Calculated properties

According to r2SCAN, orthorhombic Ti₂Pt₃ (#63) has a density of 14.47 g/cm³, a mean distance to the nearest neighbour of 2.640 Å, a lattice constant a of 14.20 Å, a lattice constant b of 4.751 Å, a lattice constant c of 4.634 Å and a mean distance from the Pt site to its 12 nearest neighbours of 2.818 Å.

According to HSE06, tetragonal LiAgAl₂Se₄ (#82) has a density of 4.192 g/cm³, a mean distance to the nearest neighbour of 2.452 Å, a lattice constant a of 5.944 Å, a lattice constant c of 10.87 Å and a mean distance from the Al site to its 4 nearest neighbours of 2.397 Å.

According to HSE06, orthorhombic ZnSiSb₂ (#33) has a density of 5.071 g/cm³, a mean distance to the nearest neighbour of 2.591 Å, a lattice constant a of 7.347 Å, a lattice constant b of 8.555 Å, a lattice constant c of 7.023 Å and a mean distance from the Sb site to its 2 nearest neighbours of 2.587 Å.

At the r2SCAN level, orthorhombic Nb₃Ti₄Ge₄ (#71) shows a density of 6.821 g/cm³, a mean distance to the nearest neighbour of 2.584 Å, a lattice constant a of 3.413 Å, a lattice constant b of 7.569 Å, a lattice constant c of 14.34 Å and a mean distance from the Ti site to its 10 nearest neighbours of 2.846 Å.

According to PBEsol, rhombohedral CaGdPTe (#160) has a density of 5.532 g/cm³, a mean distance to the nearest neighbour of 2.912 Å, a lattice constant a of 4.186 Å, a lattice constant c of 21.12 Å and a mean distance from the Gd site to its 6 nearest neighbours of 2.962 Å.

At the r2SCAN level, orthorhombic Au₇Pd₂In₂ (#71) shows a density of 14.96 g/cm³, a mean distance to the nearest neighbour of 2.818 Å, a lattice constant a of 4.127 Å, a lattice constant b of 7.767 Å, a lattice constant c of 12.61 Å and a mean distance from the Pd site to its 12 nearest neighbours of 2.902 Å.

According to PBEsol, cubic Y₃FeIn (#221) has a density of 5.612 g/cm³, a mean distance to the nearest neighbour of 2.739 Å, a lattice constant a of 5.058 Å and a mean distance from the Y site to its 2 nearest neighbours of 2.529 Å.

At the r2SCAN level, trigonal GeSi₁₀C₅ (#156) (external pressure of 12 GPa) shows a density of 3.649 g/cm³, a mean distance to the nearest neighbour of 1.992 Å, a shortest distance from Ge to its first shell of neighbours of 1.855 Å, a longest distance from Ge to its first shell of neighbours of 1.855 Å and a change in volume of -19.12 %.

At the PBEsol level, tetragonal Ni₅Sn₂ (#123) shows a density of 9.149 g/cm³, a mean distance to the nearest neighbour of 2.558 Å, a lattice constant a of 3.673 Å, a lattice constant c of 7.144 Å and a mean distance from the Ni site to its first shell of neighbours of 2.578 Å.

At the PBEsol level, tetragonal lanthanum monoantimonide (LaSb) (#123) shows a density of 7.289 g/cm³, a mean distance to the nearest neighbour of 3.379 Å, a lattice constant a of 3.875 Å, a lattice constant c of 3.956 Å and a mean distance from the La site to its 12 nearest neighbours of 3.544 Å.

In experiments on unstrained CsPbCl3 (cubic perovskite, Pm-3m), the density is 4.168 g/cm³ (323 K, X-ray density). According to PBEsol, cubic cesium lead trichloride ((001) biaxial strain, ε = -1%) has a density of 4.285 g/cm³, a mean distance to the nearest neighbour of 3.011 Å, a shortest distance from Cs to its first shell of neighbours of 3.923 Å, a longest distance from Cs to its first shell of neighbours of 3.949 Å and a strain normal to the (001) plane of 0.278 %.

At the r2SCAN level, NiIn5 (P4/mmm) shows a density of 7.763 g/cm³, a mean distance to the nearest neighbour of 2.924 Å, a lattice constant a of 3.130 Å, a lattice constant c of 13.81 Å and a shortest distance from Ni to another atom of 2.718 Å.

According to r2SCAN, Y2ScIrIn3Sn2 (Amm2) has a density of 7.839 g/cm³, a mean distance to the nearest neighbour of 2.851 Å, a lattice constant a of 4.357 Å, a lattice constant b of 12.81 Å, a lattice constant c of 7.569 Å and a mean distance from the In site to its first shell of neighbours of 3.113 Å.

According to r2SCAN, trigonal Ni₃PdRu₄Bi₈ (#164) has a density of 11.92 g/cm³, a mean distance to the nearest neighbour of 2.742 Å, a lattice constant a of 8.261 Å, a lattice constant c of 5.557 Å and a mean distance from the Ru site to its 8 nearest neighbours of 2.765 Å.

At the r2SCAN level, tetragonal TiNi₂Si₃ (#139) shows a density of 5.195 g/cm³, a mean distance to the nearest neighbour of 2.299 Å, a lattice constant a of 3.712 Å, a lattice constant c of 23.15 Å and a mean distance from the Ti site to its 16 nearest neighbours of 2.900 Å.

According to r2SCAN, monoclinic BiAs₃Te₆ (#11) has a density of 5.889 g/cm³, a mean distance to the nearest neighbour of 2.756 Å, a lattice constant a of 10.83 Å, a lattice constant b of 4.137 Å, a lattice constant c of 15.20 Å and a β of the conventional cell of 96.70 °.

At the r2SCAN level, InGaB2As4 (P1) shows a density of 5.478 g/cm³, a mean distance to the nearest neighbour of 2.244 Å, a lattice constant a of 7.648 Å, a lattice constant b of 7.649 Å and a lattice constant c of 8.304 Å.

At the r2SCAN level, rhombohedral Ga₄AlPN₆ (#146) shows a density of 5.199 g/cm³, a mean distance to the nearest neighbour of 1.809 Å, a lattice constant a of 5.577 Å, a lattice constant c of 14.97 Å and a mean distance from the P site to its 4 nearest neighbours of 1.651 Å.

At the r2SCAN+D3(BJ) level, triclinic C₈H₅IN₄ (#2) (external pressure of 3 GPa) shows a density of 2.527 g/cm³, a mean distance to the nearest neighbour of 1.237 Å and a mean distance from the I site to its first shell of neighbours of 2.091 Å.

At the HSE06 level, Rb2CsYF6 (Fm-3m) shows a density of 3.453 g/cm³, a mean distance to the nearest neighbour of 2.496 Å, a lattice constant a of 9.915 Å and a mean distance from the Cs site to its 6 nearest neighbours of 2.797 Å.

At the r2SCAN level, rhombohedral ZrTiV₃Fe (#160) shows a density of 6.463 g/cm³, a mean distance to the nearest neighbour of 2.588 Å, a lattice constant a of 5.133 Å, a lattice constant c of 11.75 Å and a mean distance from the Fe site to its 6 nearest neighbours of 2.455 Å.

According to r2SCAN, tetragonal Pd₃FePt₄ (#123) has a density of 16.20 g/cm³, a mean distance to the nearest neighbour of 2.709 Å, a lattice constant a of 2.745 Å, a lattice constant c of 15.72 Å and a mean distance from the Pd site to its 12 nearest neighbours of 2.782 Å.

At the r2SCAN+D3(BJ) level, monoclinic C₇H₃F₂P (#11) shows a density of 1.534 g/cm³, a mean distance to the nearest neighbour of 1.248 Å, a lattice constant a of 3.846 Å, a lattice constant b of 7.652 Å, a lattice constant c of 11.48 Å and a β of the conventional cell of 90.16 °.

At the rVV10 level, monoclinic LaGdH₂I₄ (#12) shows a density of 5.810 g/cm³, a mean distance to the nearest neighbour of 2.768 Å, a lattice constant a of 31.71 Å, a lattice constant b of 4.148 Å, a lattice constant c of 7.191 Å and a β of the conventional cell of 103.1 °.

According to r2SCAN, tetragonal MgHgPb₂P₄ (#82) has a density of 5.933 g/cm³, a mean distance to the nearest neighbour of 2.565 Å, a lattice constant a of 5.985 Å, a lattice constant c of 11.93 Å and a mean distance from the Pb site to its 4 nearest neighbours of 2.622 Å.

At the PBEsol level, tetragonal CrAu₄Mg₃ (#139) (remark: not the ground state) shows a density of 11.23 g/cm³, a mean distance to the nearest neighbour of 2.787 Å, a lattice constant a of 4.518 Å, a lattice constant c of 13.22 Å and a mean distance from the Cr site to its 8 nearest neighbours of 2.784 Å.

According to PBEsol, monoclinic La₂AgSi₂ (#12) has a density of 6.272 g/cm³, a mean distance to the nearest neighbour of 2.735 Å, a lattice constant a of 11.03 Å, a lattice constant b of 4.426 Å, a lattice constant c of 11.05 Å and a β of the conventional cell of 119.9 °.

At the r2SCAN level, monoclinic Zn₂SiAs₃ (#8) shows a density of 4.931 g/cm³, a mean distance to the nearest neighbour of 2.379 Å, a lattice constant a of 6.958 Å, a lattice constant b of 12.03 Å, a lattice constant c of 3.609 Å and a β of the conventional cell of 121.2 °.

At the r2SCAN level, tetragonal HfFeRhIn (#131) shows a density of 11.93 g/cm³ and a mean distance to the nearest neighbour of 2.734 Å.

At the r2SCAN level, orthorhombic LuSe₂ (#28) shows a density of 8.308 g/cm³, a mean distance to the nearest neighbour of 2.802 Å, a lattice constant a of 8.162 Å, a lattice constant b of 4.006 Å, a lattice constant c of 8.139 Å and a mean distance from the Lu site to its 9 nearest neighbours of 2.980 Å.

At the r2SCAN level, orthorhombic Lu₂InSi₂ (#71) shows a density of 8.464 g/cm³, a mean distance to the nearest neighbour of 2.667 Å, a lattice constant a of 4.152 Å, a lattice constant b of 5.923 Å, a lattice constant c of 8.312 Å and a mean distance from the In site to its 4 nearest neighbours of 2.743 Å.

According to r2SCAN, Pt3Ni7 (Amm2) has a density of 13.62 g/cm³, a mean distance to the nearest neighbour of 2.522 Å, a lattice constant a of 3.644 Å, a lattice constant b of 3.643 Å, a lattice constant c of 18.30 Å and a mean distance from the Ni site to its 12 nearest neighbours of 2.567 Å.